Simulation summary

| Compound | Symmetry | System | Theory | Density of states within about 0.4 eV of the Fermi level [states/eV per atom] |
|---|---|---|---|---|
| La2InGe2 | P4/mbm | point defect Zr_La, dopant: Zr, 25% | DFT-HSE06 | 0.339 |